First-principles data

crystal	symmetry	case	functional	result
ordered Al0.8Ga0.2P0.8Sb0.2	Cm, monoclinic	(001) biaxial strain, ε = -3%	PET-OMAD-S (machine-learned potential)	strain energy E_s 14.05 meV per atom; mean in-plane stress (negative in compression) -3.562 GPa
RuCo2IrSi8	Pmmm, orthorhombic	-	r2SCAN+rVV10	D(E) averaged from about 0.4 eV below to about 0.4 eV above E_F 0.322 states/eV per atom
ordered In0.5Al0.5P0.5As0.5	P3m1, trigonal	uniaxial ε_[11-20] = +4.5%, ε_⊥ = 0	DFT (PBE)	strain energy E_s 15.88 meV per atom; uniaxial stress σ (positive in tension) 4.391 GPa
ordered Si0.75Sn0.25	Fm-3m, cubic	-	DFT (PBEsol)	D(E) averaged from about 0.2 eV below to about 0.2 eV above E_F 0.527 states/eV per atom; mean magnitude of the group velocity on the Fermi surface 12.91 10⁵ m/s